HSE06 + transition-state theory with a kT/h prefactor predicts that a threefold-coordinated Si atom with one dangling bond and three Si neighbours, near the interface between HfO₂ and Si(001) (0.7 Å into the Si from interface 2, the lower (001) face of Si against HfO2, total charge +1, reaction: Si-H + H on an anion → bare Si + H2) (remark: one path at one site in one model; may include a change elsewhere in the stack; this method missed its lab check) has a lg(kf/s⁻¹), ZPE-corrected, at 125 °C of -9.9 and a lg(kf/s⁻¹), ZPE-corrected, at 400 °C of -0.4. HSE06 + transition-state theory with a kT/h prefactor gives oxygen vacancy near the a-ZrO₂/a-SiO₂ interface (2.7 Å into the amorphous ZrO2 from interface 1, total charge +1, reaction: H in the O vacancy → the vacancy + H on a nearby anion) (remark: one path at one site in one model; not checked against measurements) a lg(kf/s⁻¹), ZPE-corrected, at 125 °C of -23.2 and a lg(kf/s⁻¹), ZPE-corrected, at 400 °C of -8.2. HSE06 + transition-state theory with a kT/h prefactor gives an N vacancy near the Si₃N₄/polar-GaN interfaces (6.0 Å into the GaN from interface 2, the N face, (000-1), of GaN against Si3N4, total charge +2, reaction: H in the N vacancy → the vacancy + H on a nearby anion) (remark: one path at one site in one model; not checked against measurements) a lg(kf/s⁻¹), ZPE-corrected, at 125 °C of -17.3 and a lg(kf/s⁻¹), ZPE-corrected, at 400 °C of -4.7. HSE06+D3(BJ) + transition-state theory with a kT/h prefactor gives an O dangling bond (backed by two Hf) near the interface of amorphous HfO2 on monolayer WSe2 (1.5 Å into the amorphous HfO2 from interface 1, total charge 0, reaction: O-H + H′2 → O-H′ + HH′) (remark: one path at one site in one model; not checked against measurements) a lg(kf/s⁻¹), ZPE-corrected, at 125 °C of -10.4, a lg(kf/s⁻¹), ZPE-corrected, at 400 °C of -0.7, a zero-point-corrected log10 of the reverse reaction rate in s⁻¹ at 125 °C of -9.8 and a zero-point-corrected log10 of the reverse reaction rate in s⁻¹ at 400 °C of -0.3. HSE06 + transition-state theory with a kT/h prefactor predicts that oxygen vacancy near the a-Al₂O₃/a-InGaZnO₄ interface (0.6 Å into the amorphous Al2O3 from interface 1, total charge +2, reaction: H in the O vacancy + H on a nearby anion → the vacancy + H2) (remark: one path at one site in one model; not checked against measurements) has a lg(kf/s⁻¹), ZPE-corrected, at 125 °C of -3.4, a lg(kf/s⁻¹), ZPE-corrected, at 400 °C of 3.5, a zero-point-corrected log10 of the reverse reaction rate in s⁻¹ at 125 °C of 4.8 and a zero-point-corrected log10 of the reverse reaction rate in s⁻¹ at 400 °C of 8.4. HISS + transition-state theory with a kT/h prefactor predicts that the Si dangling bond with one Ge, one O and one Si neighbour near the interface of HfO₂/SiO₂ on (001)-oriented Si₀.₅Ge₀.₅ strained to Si (0.4 Å into the Si0.5Ge0.5 from interface 4, the lower (001) face of Si0.5Ge0.5 against SiO2, total charge 0, reaction: Si-H → bare Si + H in a nearby bond) (remark: one path at one site in one model; the bonds that change differ from those named; the same calculation in HSE06 missed its lab check) has a lg(kf/s⁻¹), ZPE-corrected, at 125 °C of -25.8, a lg(kf/s⁻¹), ZPE-corrected, at 400 °C of -9.8, a zero-point-corrected log10 of the reverse reaction rate in s⁻¹ at 125 °C of -0.1 and a zero-point-corrected log10 of the reverse reaction rate in s⁻¹ at 400 °C of 5.4. RPBE + transition-state theory with a kT/h prefactor gives an O vacancy near the interface of monoclinic HfO₂(001) on amorphous SiO₂ (6.0 Å into the amorphous SiO2 from interface 1, total charge 0, reaction: Si-Si + H2 → Si-H + H-Si) (remark: one path at one site in one model; an end point may not be fully relaxed; the path dips below its start; the reactants have a lower arrangement; not checked against measurements) a lg(kf/s⁻¹), ZPE-corrected, at 125 °C of -18.2 and a lg(kf/s⁻¹), ZPE-corrected, at 400 °C of -5.3. HSE06 + transition-state theory with a kT/h prefactor gives Si dangling bond back-bonded to two N and one O near the Si₄O₅N₂/Si(001) interface (1.9 Å into the amorphous Si4O5N2 from interface 1, total charge 0, reaction: Si• + HF → Si-F + H) (remark: one path at one site in one model; the bonds that change differ from those named; the released atom ends up bonded, not free; may include a change elsewhere in the stack; not checked against measurements) a lg(kf/s⁻¹), ZPE-corrected, at 125 °C of 1.1 and a lg(kf/s⁻¹), ZPE-corrected, at 400 °C of 6.2. RPBE + transition-state theory with a kT/h prefactor gives a Si dangling bond back-bonded to three C atoms near the interface of SiO₂ on the polar (0001) and (000-1) faces of 4H-SiC (0.8 Å into the 4H-SiC from interface 1, the Si face, (0001), of 4H-SiC against SiO2, total charge 0, reaction: Si• + H2O → Si-OH + H) (remark: one path at one site in one model; the released atom ends up bonded, not free; not checked against measurements) a lg(kf/s⁻¹), ZPE-corrected, at 125 °C of -4.4, a lg(kf/s⁻¹), ZPE-corrected, at 400 °C of 2.9, a zero-point-corrected log10 of the reverse reaction rate in s⁻¹ at 125 °C of -17.4 and a zero-point-corrected log10 of the reverse reaction rate in s⁻¹ at 400 °C of -4.8. HISS + transition-state theory with a kT/h prefactor gives a Ge dangling bond (backed by three Ge) near the interface of GeO2 on Ge(001) (0.9 Å into the Ge from interface 1, total charge 0, reaction: Ge-H + HF → Ge-F + H2) (remark: one path at one site in one model; may include a change elsewhere in the stack; not checked against measurements) a lg(kf/s⁻¹), ZPE-corrected, at 125 °C of -9.2, a lg(kf/s⁻¹), ZPE-corrected, at 400 °C of 0.0, a zero-point-corrected log10 of the reverse reaction rate in s⁻¹ at 125 °C of -7.3 and a zero-point-corrected log10 of the reverse reaction rate in s⁻¹ at 400 °C of 1.2. RPBE + transition-state theory with a kT/h prefactor gives regular Si-O bonding site near the all-amorphous interface of SiO₂ on InGaZnO₄ (0.1 Å into the amorphous InGaZnO4 from interface 2, total charge 0, reaction: Si-O + HF → Si-F + H-O) (remark: one path at one site in one model; may include a change elsewhere in the stack; not checked against measurements) a lg(kf/s⁻¹), ZPE-corrected, at 125 °C of -2.8, a lg(kf/s⁻¹), ZPE-corrected, at 400 °C of 3.9, a zero-point-corrected log10 of the reverse reaction rate in s⁻¹ at 125 °C of 0.2 and a zero-point-corrected log10 of the reverse reaction rate in s⁻¹ at 400 °C of 5.6. r²SCAN + transition-state theory with a kT/h prefactor predicts that an O vacancy near the interface of amorphous Al2O3 on amorphous SiO2 (0.6 Å into the amorphous Al2O3 from interface 1, total charge +1, reaction: H in the O vacancy → the vacancy + H on a nearby anion) (remark: one path at one site in one model; not checked against measurements) has a lg(kf/s⁻¹), ZPE-corrected, at 125 °C of -11.3 and a lg(kf/s⁻¹), ZPE-corrected, at 400 °C of -1.2. HISS + transition-state theory with a kT/h prefactor predicts that a Si dangling bond (backed by three Si, a centre of the Pb family) near the interface of SiO₂/Si(110) (0.9 Å into the Si from interface 1, total charge 0, reaction: Si• + H2 → Si-H + H) (remark: one path at one site in one model; the released atom ends up bonded, not free; the same calculation in HSE06 missed its lab check) has a lg(kf/s⁻¹), ZPE-corrected, at 125 °C of 2.5, a lg(kf/s⁻¹), ZPE-corrected, at 400 °C of 7.0, a zero-point-corrected log10 of the reverse reaction rate in s⁻¹ at 125 °C of 4.6 and a zero-point-corrected log10 of the reverse reaction rate in s⁻¹ at 400 °C of 8.2. RPBE + transition-state theory with a kT/h prefactor gives V_O near the interface of HfO₂/SiO₂ on Si₀.₇₅Ge₀.₂₅(001) pseudomorphically strained to Si (0.3 Å into the Si0.75Ge0.25 from interface 1, the upper (001) face of Si0.75Ge0.25 against SiO2, total charge 0, reaction: among the atoms of Si-Si + HCl, a step that breaks Si-Si and O-H and forms Si-H and Si-H) (remark: one path at one site in one model; a more direct path may be much lower; not checked against measurements) a lg(kf/s⁻¹), ZPE-corrected, at 125 °C of -7.3 and a lg(kf/s⁻¹), ZPE-corrected, at 400 °C of 1.2. HISS + transition-state theory with a kT/h prefactor predicts that an O vacancy near the interface of HfO2/SiO2 on Si(001) (0.3 Å into the Si from interface 1, the upper (001) face of Si against SiO2, total charge 0, reaction: among the atoms of Si-Si + HCl, a step that breaks Si-Si, Hf-Cl and O-H and forms Si-H, Si-Cl and Si-H) (remark: one path at one site in one model; a more direct path may be much lower; an end point may not be fully relaxed; more than one step, with one saddle converged; not checked against measurements) has a lg(kf/s⁻¹), ZPE-corrected, at 125 °C of -11.8 and a lg(kf/s⁻¹), ZPE-corrected, at 400 °C of -1.5. HISS + transition-state theory with a kT/h prefactor predicts that a regular B-N bond near the interface of h-BN on monolayer MoS2 (1.8 Å into the h-BN from interface 1, total charge 0, reaction: among the atoms of B-N + H2, a step that breaks H-H and forms B-H and N-H) (remark: one path at one site in one model; a more direct path may be much lower; an end point may not be fully relaxed; may include a change elsewhere in the stack; not checked against measurements) has a lg(kf/s⁻¹), ZPE-corrected, at 125 °C of -10.5, a lg(kf/s⁻¹), ZPE-corrected, at 400 °C of -0.7, a zero-point-corrected log10 of the reverse reaction rate in s⁻¹ at 125 °C of 7.4 and a zero-point-corrected log10 of the reverse reaction rate in s⁻¹ at 400 °C of 9.9.